Computed values

PBEsol run on H-terminated Si(100)-(2×1) (one H per dimer atom), band of the Si-H stretch of SiH bonded to three Si (one mode per cell) at the reacting site before the step Si-H* + HfCl4 → Si-HfCl3* + HCl, 1.2 nm² cell finished: vibrational frequency in the harmonic approximation = 2095 cm^-1
r2SCAN run on amorphous phase of In-Ga-Zn-O with 1:3:2 cation stoichiometry, O atom (bonded to 2 Ga and 1 Zn at 1.83 to 2.01 Å), defect-free, quenched sample 4 (remark: such values missed their lab check; a learned potential made the glass) finished: electric quadrupole coupling constant C_Q of the O-17 nucleus = 3.61 MHz, EFG tensor asymmetry = 0.55
optB88-vdW on rev-vdW-DF2 geometries run on bare (101) surface of anatase TiO2, ordered monolayer of the carboxylic acid C3H6O2 (R-COOH → RCOO* + H*, R = ethyl, H* on a surface anion), 5.17 molecules per nm², 2 per cell (remark: not checked against measurements; protons moved, so the layer isn't quite the equation's product) finished: reaction energy per molecule relative to the uncoated surface and gas-phase molecules (negative = favorable) = -1.51 eV
RPBE//rev-vdW-DF2 run on RuOF* → RuO* + F* on Ru(0001) precovered with 5.9 N/nm², 1.02 nm² cell (remark: this method puts whole depositions too far uphill) finished: ΔrE for separately adsorbed species = -0.25 eV
transition-state theory on HSE06-D3(BJ)//r2SCAN+rVV10 run on amorphous Al2O3 with 7.2 OH per nm², W(CO)6 adsorbed, 1.11 nm² cell, gas at 10 Pa (remark: not checked against measurements; includes a surface proton's move; one patch of a glass that a learned potential made; the slab has a lower form) finished: log10 θeq of the intact molecule at 250 °C, neglecting reactions = -5.6
r2SCAN on r2SCAN+rVV10 geometries run on bare a-InGaZnO4 surface, Cl atom (bonded to Si; Cl-Si 2.08 Å) of intact adsorbed SiCl4, coverage 0.86 per nm² (remark: one small patch, and a learned potential made the glass; at best metastable, as a reacted form is lower) finished: net Bader charge of the chlorine atom in the ground state = -0.71 e, Bader charge on Cl in the core-hole state, including the charge of the hole = 0.04 e, core-hole-induced increase in the adsorbate's Bader electron count (overestimates CT) = 0.15
r2SCAN on HSE06 geometries run on wurtzite AlN [P63mc], As on Al's site, charge +1, spin 1/2, about Cs symmetry, nucleus: N with 3 Al at 1.88 to 1.91 Å and 1 As at 2.04 Å, with the most spin (remark: this charge is never the stable one; in a test radical the isotropic part was over 25% off the all-electron value) finished: isotropic part of the nitrogen-14 hyperfine tensor = 83.6 MHz, dipolar hyperfine coupling T of ¹⁴N (A∥ = A_iso + 2T) = 12.9 MHz
B2GP-PLYP-D3(BJ)//ωB97X-D3(BJ) run on gaseous ZnF, name: zinc monofluoride (remark: not checked against measurements) finished: first vertical ionization energy = 9.52 eV, ionization energy (adiabatic) = 9.43 eV, vertical electron affinity = 1.78 eV, adiabatic electron affinity (AEA) = 1.90 eV, VDE of the anion = 2.10 eV
scalar-relativistic ωB97M-V run on sodium–iridium neutral-atom pair in isolation, lowest electronic state found, head-on collision, by centre-of-mass energy (remark: not checked against measurements; lacks spin-orbit coupling, which matters here) finished: closest-approach distance at 1 eV = 1.886 angstrom, closest-approach distance at 3 eV = 1.748 angstrom, closest-approach distance at 10 eV = 1.501 angstrom, closest-approach distance at 30 eV = 1.251 angstrom, closest-approach distance at 100 eV = 0.994 angstrom
LAK run on O substituting for C in a Ti3AlC(001)/monoclinic HfO2(001)/Ti3AlC(001) stack, 2.1 Å inside the electrode from interface 1, at a site bonded to 6 Ti, 7.5×10¹³ per cm² (remark: one site in one model) finished: Bader charge on O = -1.54 e
RPBE run on metallic rhodium (Rh) [Fm-3m], hop of a single In impurity into an adjacent Rh vacancy, 2.69 Å jump with fractional vector 0, 0.5, 0.5 (remark: not checked against measurements) finished: saddle-point energy relative to the initial state = 0.65 eV
HSE06 run on hexagonal lanthanum(III) oxide, tungsten replacing lanthanum (remark: spin-orbit coupling matters here, and is left out; less sure for a partly filled d or f shell; r2SCAN misplaces the host's 4f levels; the host's gap may be too narrow) finished: (3+/2+) thermodynamic transition level above the valence band edge = 3.31 eV, (3+/2+) thermodynamic transition level below the conduction band edge = 1.96 eV, (2+/0) thermodynamic transition level above the valence band edge = 3.69 eV, (2+/0) thermodynamic transition level below the conduction band edge = 1.58 eV, (0/-) thermodynamic transition level above the valence band edge = 4.28 eV, (0/-) thermodynamic transition level below the conduction band edge = 0.99 eV